FeAuSi2 (P2/c)
functional: r²SCAN
cell volume per atom: 13.7 A^3/atom

Sr₃Sn (Pm3̄m, #221)
functional: r²SCAN
theoretical VBM–CBM gap: 0.00 eV